Simulation summary

According to r2SCAN, TaGe2 [P6222] has an ε″ (interband, 0.5 eV) of 42, an ε″ (interband, 0.75 eV) of 35, an ε″ (interband, 1 eV) of 30, an ε″ (interband, 1.25 eV) of 23, an ε″ (interband, 1.5 eV) of 19 and an ε″ (interband, 2 eV) of 30. According to r2SCAN+rVV10, monoclinic Ag2Br4Cl [C2/m, monoclinic] has an ε″ (interband, 3 eV) of 1.8 and an ε″ (interband, 5 eV) of 1.4. According to r2SCAN, rhombohedral CaZrAs2 [R3m, rhombohedral] has an ε″ (interband, 0.5 eV) of 3.0, an ε″ (interband, 0.75 eV) of 6.9, an ε″ (interband, 1 eV) of 14, an ε″ (interband, 1.25 eV) of 24, an ε″ (interband, 1.5 eV) of 22 and an ε″ (interband, 2 eV) of 7.4. According to r2SCAN, CaAu4In5 [C2/m] has an ε″ (interband, 3 eV) of 8.0 and an ε″ (interband, 5 eV) of 3.6.